formula, space group, theory, lowest optical phonon at the zone centre (negative if imaginary) [cm⁻¹]
CsK3Au2Bi2, Pm, PBEsol, 22.56
ZrIrAl, P63/mmc, PET-OMat-S (machine-learned potential), -112.0